Computed values

According to HSE06 hybrid DFT, a 2D sheet of tetradymite-type Sb$_2$SeTe$_2$ (1-layer-thick film) has a CBM depth below vacuum of 4.14 eV. At the GGA-PBEsol level, a (10$\bar{1}$0)-oriented surface of wurtzite CdSe (15.2-Å-thick slab) shows a CBM depth below vacuum of 4.81 eV. In experiments on CdSe (wurtzite, P63mc), the electron affinity is 4.95 eV (300 K). At the HSE06@PBE level, a thin film exposing the (110) face of SrF$_2$ (≈8 Å thick, Sr → Pb substitution at the outermost Sr sites) shows a CBM depth below vacuum of 1.49 eV. According to r2SCAN meta-GGA, a 2D sheet of GeAs has a CBM depth below vacuum of 3.69 eV. According to LAK, a 2D sheet of AlB$_3$N$_4$ has a CBM depth below vacuum of 1.39 eV. According to r2SCAN meta-GGA, a thin film exposing the (110) face of MgTe (≈12 Å thick, Te → S substitution at the outermost Te sites) has a CBM depth below vacuum of 3.31 eV. According to WC, a (010)-oriented surface of Tl$_3$AsSe$_2$S (No. 8) (4.8-Å-thick slab) has a CBM depth below vacuum of 2.52 eV. According to GGA-PBE, a (001)-oriented surface of strontianite (SrCO$_3$) (17.0-Å-thick slab) (remark: doubtful) has a CBM depth below vacuum of 0.96 eV. At the PBEsol+D3(BJ) level, the (110) surface of chalcopyrite CuInSe2 (I-42d) (4.2 Å film) shows a CBM depth below vacuum of 4.16 eV. Experimentally, CuInSe2 (chalcopyrite, I-42d) has an electron affinity of 4.7 eV. According to r2SCAN meta-GGA, the (100) surface of BaZrO3 (I4/mcm) (9.0 Å film) has a CBM depth below vacuum of 2.03 eV. According to PBE+D3(BJ), the (11-20) surface of In2CTe (R3m) (8.0 Å film) has a CBM depth below vacuum of 4.22 eV. At the r2SCAN meta-GGA level, a (11$\bar{2}$0)-oriented surface of ordered Cd$_{0.5}$Zn$_{0.5}$Te (No. 156) (8.8-Å-thick slab) shows a CBM depth below vacuum of 3.41 eV. According to HSE06 hybrid DFT, a 2D sheet of ordered Zr$_{0.5}$Ti$_{0.5}$SnS$_4$ has a CBM depth below vacuum of 6.06 eV. According to GGA-PBEsol, a sheet of Bi6TeS5Se3 has a CBM depth below vacuum of 5.06 eV. According to HSE06+D3(BJ), a (11$\bar{2}$0)-oriented surface of B$_2$AlAsSb$_2$ (No. 156) (7.6-Å-thick slab) has a CBM depth below vacuum of 4.24 eV. At the HSE06 hybrid DFT level, a 2D sheet of ordered MoS$_{1.5}$Te$_{0.5}$ shows a CBM depth below vacuum of 3.88 eV. According to HSE06 hybrid DFT, a 2D sheet of SbVC$_2$ (No. 160) (3L) (remark: doubtful) has a CBM depth below vacuum of 5.72 eV. At the r²SCAN+rVV10 level, a 2D sheet of SnBiSbTe$_4$ (No. 160) (1-layer-thick film) (remark: doubtful) shows a CBM depth below vacuum of 4.22 eV. According to GGA-PBE, a (100)-oriented surface of TaAs (No. 109) (3.5-Å-thick slab) has a CBM depth below vacuum of 4.78 eV. According to GGA-PBEsol, a (0001)-oriented surface of 4H-Ge (No. 194) (film thickness: 13.1 Å, termination: H) has a CBM depth below vacuum of 4.11 eV. According to PBE+D3, a (110)-oriented surface of ordered NaBr$_{0.5}$Cl$_{0.5}$ (No. 123) (11.5-Å-thick slab) has a CBM depth below vacuum of 2.06 eV. At the HSE03 level, a (010)-oriented surface of ordered Ge$_{0.5}$Si$_{0.5}$O$_2$ (No. 65) (15.3-Å-thick slab) shows a CBM depth below vacuum of 4.89 eV. According to rVV10, a 2D sheet of ordered InSe$_{0.5}$S$_{0.5}$ (No. 160) (1-layer-thick film) (remark: doubtful) has a CBM depth below vacuum of 4.75 eV. According to GGA-PBEsol, a (100)-oriented surface of KMgBi (No. 129) (9.7-Å-thick slab) has a CBM depth below vacuum of 2.96 eV.